* (101) face of alpha-cristobalite SiO2 carrying 4.9 hydroxyls per square nanometre as single silanols, C atom (in C8H19HfN2; bonded to 3 H and C; one of 4 alike) of the adsorbed product of the step O-Hf(NEt2)3* → O-Hf(NEt2)(NEtCHMe)* + HNEt2 (earlier: Hf(NEt2)4 binds at O-H and loses NEt2 as HNEt2), coverage = 0.61/nm2: r2SCAN on r2SCAN+rVV10 geometries (remark: the product may have lower forms) net Bader charge of the carbon atom in the ground state -0.01 e, Bader charge on C in the core-hole state, including the charge of the hole -1.12 e, adsorbate Bader electron gain in the core-hole state (overstates charge transfer) 0.07, initial-state C 1s CLS range over like atoms (max − min) 0.56 eV